First-principles data

intermetallic Li15Pd4 (I-43d, No. 220); r²SCAN; highest phonon energy: 56 meV
intermetallic Ba3Al2Sn2 (Immm, No. 71); PBEsol + SOC; highest phonon energy: 46 meV
zirconium niobium carbide (ZrNbC2) (R-3m, No. 166); r²SCAN; highest phonon energy: 84 meV
Rh2Lu Laves phase; r²SCAN; highest phonon energy: 35 meV
YRh3C (Pm-3m); r²SCAN; highest phonon energy: 76 meV
intermetallic WRu3 (P-6m2, No. 187); r²SCAN; highest phonon energy: 30 meV
YNi2Al3 (P6/mmm); r²SCAN; highest phonon energy: 49 meV
intermetallic TiCoGa5 (P4/mmm, No. 123); r²SCAN; highest phonon energy: 38 meV